DFT results

Task: estimate the r2SCAN+rVV10 result for a loss peak (mostly the O-H stretch of OH bonded to Ga) in the infrared difference spectrum (after less before, reacting groups only, field normal to the surface, 20 cm-1 line width) of the step O-SnMe3* + H2O → O-SnMe2(OH)* + CH4 (earlier: SnMe4 binds at O-H and loses Me as CH4) on amorphous InGaZnO4 with 6.9 OH per nm² (1.2 nm² cell) (remark: such values missed their lab check in r2SCAN+rVV10; one small patch, and a learned potential made the glass; the product may have lower forms).
Answer: harm. freq. 3814 cm⁻¹

Task: estimate the r2SCAN + one-dimensional multiphonon theory with HSE06 coupling result for Y on Al's site next to a vacancy of O in alpha-Al2O3 in R-3c (net spin 0 μB at charge 0 and 1 μB at charge -1) (remark: such values missed their lab check badly, and real capture can be far faster).
Answer: direct non-radiative multiphonon capture cross-section for electrons at room temperature, defect initially in charge state 0 1.6e-16 cm²

Task: estimate the HSE06 ΔSCF on r2SCAN+rVV10 geometries result for a surface Hf atom (bonded to 3 O and 3 F, and to Br of the adsorbate; 2.7 Å below the adsorbate-free surface's top heavy atom) beside intact adsorbed HBr on a-HfO$_{2}$ (6.7 F/nm²) (at a coverage of 0.84/nm²) (remark: its lab check passed, but had no case like this; one small patch, and a learned potential made the glass; the surface is metastable, as it has a lower form; at best metastable, as a reacted form is lower; a bond of the surface opens; less sure for a transition metal in a compound).
Answer: Hf 4f7/2 chemical shift referenced to the substrate's own Hf 4f7/2 line 0.72 eV

Q: What does RPBE//rev-vdW-DF2 give for PtF$_{6}$ on Pt(111) (remark: the same calculation in rev-vdW-DF2 missed its lab check on binding energies)?
A: The Gibbs free energy change on adsorption (harmonic) at 200 °C and 10 Pa is -0.87 eV, the Gibbs free energy change on adsorption (harmonic) at 300 °C and 10 Pa is -0.61 eV and the Gibbs free energy change on adsorption (harmonic) at 400 °C and 10 Pa is -0.35 eV.